First-principles data

- LaGaOSe2 [Pca2_1, no. 29]: DFT-r2SCAN maximum polar-mode LO frequency ω_LO 502 cm^-1
- Ga3AlSe4 [P6_3mc, no. 186], at 600 K: r2SCAN+rVV10 median v_g (heat carriers, highest-κ direction) 1.8 km/s, median lifetime of heat-carrying phonons along the direction of highest thermal conductivity 19 ps